DFT results

When a single Ir atom on free-standing graphene with a V4 pore formed by removing a C atom together with its three nearest neighbours, 6 rim atoms each capped by one H (transition state for permeation through the layer) is calculated with r2SCAN+rVV10 (remark: the spin state depends on the k-mesh), the Hirshfeld moment on Ir is 0.00 Bohr magnetons and the total magnetization is 0 Bohr magnetons.